First-principles data

HSE06-D3//r²SCAN+rVV10 gives SiCl4 adsorbed on the α-cristobalite SiO2 (101) surface with 2.4 OSiMe3 nm⁻² and 2.4 OH nm⁻² (adsorbed without dissociation, 0.61/nm²) (remark: not checked against measurements; distant slab atoms move, so it may depend on the cell's size; one of several forms of this termination) an adsorption energy (negative if bound) of -0.46 eV.

transition-state theory on r²SCAN+rVV10 gives the reaction Mo(NtBu)2(NMe2)2 → Mo(NtBu)2(NMe2)* + NMe2* (Mo(NtBu)2(NMe2)2 = bis(tert-butylimido)bis(dimethylamido)molybdenum) at a full inhibitor layer of butylphosphonic acid (bound by BuPO3H2 → PC4H10O3* + ½ H2; 5.6 per nm²), less one molecule per cell, on clean (100) surface of TiN (1.78 nm² periodic slab, gas held at 10 Pa) (remark: not checked against measurements; from a constrained structure, not a true saddle; the final products' energy is unknown; with estimated vibrations) a log10 of the net rate per site in s⁻¹, ignoring competing reactions (150 °C) of -79.8, a log10 of the net rate per site in s⁻¹, ignoring competing reactions (250 °C) of -65.9 and a log10 of the net rate per site in s⁻¹, ignoring competing reactions (350 °C) of -56.5.

harmonic transition-state theory on optB88-vdW//rev-vdW-DF2 predicts that AlF* + H* → Al* + HF* on the W(110) surface (remark: the same calculation in rev-vdW-DF2 missed its lab check on barriers) has a log10 of the forward rate constant in s⁻¹ (200 °C, per site at unit coverages) of -13.8, a log10 of the forward rate constant in s⁻¹ (300 °C, per site at unit coverages) of -8.9, a log10 of the forward rate constant in s⁻¹ (400 °C, per site at unit coverages) of -5.5 and a log10 of the backward rate constant in s⁻¹ (300 °C, per site at unit coverages) of 12.2.

HSE06 ΔSCF on r²SCAN geometries predicts that an O atom (neighbours Ga at 1.87 Å (which has 4 O), Ga at 1.88 Å (4 O), Ga at 1.91 Å (3 O); 3.16 Å from the defect) at an O vacancy (charge 0; the missing O was bonded to 2 In and 1 Ga; nearest metals Ga at 1.5 Å, In at 1.7 Å, In at 2.7 Å, Ga at 3.1 Å and Ga at 3.2 Å) in amorphous In-Ga-O with In:Ga = 1:1 (remark: not checked against measurements; a learned potential made the glass) has a core-level O 1s binding-energy shift (relative to its element's mean in the defect-free film) of 0.60 eV.